Calculated properties

r²SCAN+D3(BJ) predicts that Cr substituting for Re (next to 3 Re, 1 S, 3 Se and 2 Te) in Re2SSe2Te (P-1) (1 in 12) has a lattice constant a of 6.638 Å, a lattice constant b of 6.728 Å, a lattice constant c of 6.796 Å, a mean distance from the doped site to its 9 nearest neighbours of 2.667 Å and a change in volume per atom of -0.280 %.
DFT (r2SCAN) gives ZrTi3Zn8 (No. 156) a lattice constant a of 5.073 Å and a lattice constant c of 8.203 Å.